First-principles data

formula & symmetry & theory & remark & E$_{mix}$ (ref. HfTaZr and HfTaV, both P3m1) [meV per atom] \\
\hline
Hf$_{3}$Ta$_{3}$V$_{2}$Zr & R3 & r²SCAN & doubtful & 31.29 \\